According to r2SCAN meta-GGA, rocksalt vanadium monohydride (space group Fm-3m, cubic) has a V/N of 7.6 Å3/atom.
At the DFT (PBEsol) level, Hf2InIr4Sn (space group P4/mmm, tetragonal) shows a formation enthalpy of -0.65 eV atom⁻¹.
At the HSE06 hybrid DFT level, Li2O9Ti4 (space group P21/m, monoclinic) shows a net magnetization of 0.00 μB/atom.
According to r2SCAN+rVV10, ordered MgTe0.25Se0.75 (space group R3m, rhombohedral) has a density ρ of 3.45 g/cc, a formation energy with respect to competing phases of 37 meV atom⁻¹ and an atomisation energy per atom of 3.56 eV atom⁻¹.
At the r2SCANh level, BaO6PbTi2 (space group P3m1, trigonal) shows a theoretical direct band gap of 3.54 eV, a theoretical E_gap with SO coupling of 3.31 eV, a density ρ of 6.86 g/cc and a formation energy with respect to competing phases of 27 meV atom⁻¹.
According to Boltzmann equation in r2SCAN, with Si's mass set to 72.6, kesterite copper zinc silicon selenide (temperature: 300, mass of: Si, mass: 72.6) has a coherence fraction κC/(κP + κC) at 300 K from r2SCAN BTE calculations with one element's mass modified of 2.49 %, a four-phonon scattering fraction for heat-carrying modes at 300 K from the Boltzmann transport equation with r2SCAN and an altered atomic mass for one element of 12.8 %, a phonon mean free path at 50% cumulative lattice thermal conductivity at 300 K (BTE, r2SCAN, one element's mass changed) of 156.1 nm, a κph,a (300 K, r2SCAN BTE, modified mass for one atomic species) of 5.33 W/m·K, a b-axis lattice thermal conductivity at 300 K (BTE, r2SCAN) with the atomic mass of one element changed of 5.33 W/m·K and a κL along c at 300 K (r2SCAN BTE, mass of one atomic species changed) of 5.57 W/m·K.
At the r2SCAN meta-GGA level, AlInO3 (space group Pnma, orthorhombic) shows a net magnetization of 0.00 μB/atom.
According to r2SCAN meta-GGA, the Bi2LuZr (10-14) surface (space group R-3m, rhombohedral) has a work function of 3.62 eV.